Calculated properties

| Formula | Symmetry | Method | Remark | Enthalpy of formation [eV per atom] |
|---|---|---|---|---|
| Ca$_{2}$Co$_{3}$Pt | R$\bar{3}$m | DFT (LDA) | doubtful | -0.24 |